Simulation summary

[hybrid DFT (HSE06)] α-aluminum oxide (R-3c), Cl_O-Zn_Al, global-minimum configuration found for each charge state (remark: not checked against measurements): change in formation energy at a hydrostatic volume change of -1.5% (charge 0) = 392 meV, change in formation energy at a hydrostatic volume change of +1.5% (charge 0) = -384 meV, change in formation energy at -2% biaxial strain in the (001) plane (charge 0) = 851 meV, change in formation energy at +2% biaxial strain in the (001) plane (charge 0) = -823 meV, change in formation energy at -1% strain under uniaxial stress along [100] in the most favourable orientation (charge 0) = 126 meV, change in formation energy at +1% strain under uniaxial stress along [100] in the most favourable orientation (charge 0) = -160 meV
[DFT (PBEsol)] Nb (niobium metal), W_Nb defect (remark: this method makes the host too soft in shear; a doubtful electronic state; this method missed its lab check): change in formation energy at a hydrostatic volume change of -1.5% = -38 meV, change in formation energy at a hydrostatic volume change of +1.5% = 39 meV, change in formation energy at -2% biaxial strain in the (110) plane = -15 meV, change in formation energy at +2% biaxial strain in the (110) plane = 34 meV, change in formation energy at -1% strain under uniaxial stress along [100] = -8 meV, change in formation energy at +1% strain under uniaxial stress along [100] = 8 meV
[hybrid DFT (HSE06)] GaAs (gallium(III) arsenide), Irᵢ defect, global-minimum configuration found for each charge state: change in formation energy at a hydrostatic volume change of -1.5% (charge -1, Fermi level at the valence band top) = 116 meV, change in formation energy at a hydrostatic volume change of +1.5% (charge -1, Fermi level at the valence band top) = -116 meV, change in formation energy at -2% biaxial strain in the (001) plane in the most favourable orientation (charge -1, Fermi level at the valence band top) = 30 meV, change in formation energy at +2% biaxial strain in the (001) plane in the most favourable orientation (charge -1, Fermi level at the valence band top) = -375 meV, change in formation energy at -1% strain under uniaxial stress along [110] in the most favourable orientation (charge -1, Fermi level at the valence band top) = -32 meV, change in formation energy at +1% strain under uniaxial stress along [110] in the most favourable orientation (charge -1, Fermi level at the valence band top) = -112 meV
[hybrid DFT (HSE06)] diamond (carbon), N_C-S_C, global-minimum configuration found for each charge state: change in formation energy at a hydrostatic volume change of -1.5% (charge +2, Fermi level at the valence band top) = 384 meV, change in formation energy at a hydrostatic volume change of +1.5% (charge +2, Fermi level at the valence band top) = -376 meV, change in formation energy at -2% biaxial strain in the (001) plane in the most favourable orientation (charge +2, Fermi level at the valence band top) = 1168 meV, change in formation energy at +2% biaxial strain in the (001) plane in the most favourable orientation (charge +2, Fermi level at the valence band top) = -395 meV, change in formation energy at -1% strain under uniaxial stress along [110] in the most favourable orientation (charge +2, Fermi level at the valence band top) = 263 meV, change in formation energy at +1% strain under uniaxial stress along [110] in the most favourable orientation (charge +2, Fermi level at the valence band top) = -163 meV
[hybrid DFT (HSE06)] monoclinic hafnia (P2₁/c), Lu_Hf-Si_Hf, global-minimum configuration found for each charge state (remark: not checked against measurements): change in formation energy at a hydrostatic volume change of -1.5% (charge -1, Fermi level at the valence band top) = 109 meV, change in formation energy at a hydrostatic volume change of +1.5% (charge -1, Fermi level at the valence band top) = -98 meV, change in formation energy at -2% biaxial strain in the (001) plane (charge -1, Fermi level at the valence band top) = 30 meV, change in formation energy at +2% biaxial strain in the (001) plane (charge -1, Fermi level at the valence band top) = -154 meV, change in formation energy at -1% strain under uniaxial stress along [100] (charge -1, Fermi level at the valence band top) = 112 meV, change in formation energy at +1% strain under uniaxial stress along [100] (charge -1, Fermi level at the valence band top) = -119 meV
[hybrid DFT (HSE06)] wurtzite GaN (P63mc), Ca on Ga's site next to Mg on Ga's site, in its lowest form at each charge (remark: not checked against measurements): change in formation energy at a hydrostatic volume change of -1.5% (charge -1, Fermi level at the valence band top) = 262 meV, change in formation energy at a hydrostatic volume change of +1.5% (charge -1, Fermi level at the valence band top) = -260 meV, change in formation energy at -2% biaxial strain in the (001) plane (charge -1, Fermi level at the valence band top) = 560 meV, change in formation energy at +2% biaxial strain in the (001) plane (charge -1, Fermi level at the valence band top) = -768 meV, change in formation energy at -1% strain under uniaxial stress along [100] in the most favourable orientation (charge -1, Fermi level at the valence band top) = 58 meV, change in formation energy at +1% strain under uniaxial stress along [100] in the most favourable orientation (charge -1, Fermi level at the valence band top) = -145 meV
[hybrid DFT (HSE06)] baddeleyite (zirconium dioxide), Cl_O-Y_Zr, global-minimum configuration found for each charge state (remark: not checked against measurements): change in formation energy at a hydrostatic volume change of -1.5% (charge 0) = 166 meV, change in formation energy at a hydrostatic volume change of +1.5% (charge 0) = -202 meV, change in formation energy at -2% biaxial strain in the (001) plane (charge 0) = 782 meV, change in formation energy at +2% biaxial strain in the (001) plane (charge 0) = -676 meV, change in formation energy at -1% strain under uniaxial stress along [100] (charge 0) = 38 meV, change in formation energy at +1% strain under uniaxial stress along [100] (charge 0) = -50 meV
[hybrid DFT (HSE06)] MgO (magnesia), N_O-Sc_Mg, global-minimum configuration found for each charge state (remark: the pair may not be bound; the supercell may bias an open shell's anisotropy; not checked against measurements): change in formation energy at a hydrostatic volume change of -1.5% (charge +2, Fermi level at the valence band top) = 166 meV, change in formation energy at a hydrostatic volume change of +1.5% (charge +2, Fermi level at the valence band top) = -161 meV, change in formation energy at -2% biaxial strain in the (001) plane in the most favourable orientation (charge +2, Fermi level at the valence band top) = 420 meV, change in formation energy at +2% biaxial strain in the (001) plane in the most favourable orientation (charge +2, Fermi level at the valence band top) = -236 meV, change in formation energy at -1% strain under uniaxial stress along [110] in the most favourable orientation (charge +2, Fermi level at the valence band top) = 122 meV, change in formation energy at +1% strain under uniaxial stress along [110] in the most favourable orientation (charge +2, Fermi level at the valence band top) = 17 meV